DFT results

crystal	symmetry	method	computed VBM–CBM gap [eV]
HfGeO4	I41/amd	r²SCAN	5.1